formula & system & functional & remark & dispersion (1 s.d.) of gallium 2p core-level shifts among the 25 such sites occupied by gallium [eV] & dispersion (1 s.d.) of indium 3d core-level shifts among the 11 such sites occupied by indium [eV] \\
\hline
amorphous InGaZnO4 & metal atom (of those within 4 Å) whose 1s level changes most at interstitial H (charge +1) & HSE06 ΔSCF on r2SCAN geometries & not checked against measurements; a learned potential made the glass; some sites include a lasting rearrangement of the glass & 0.24 & 0.24 \\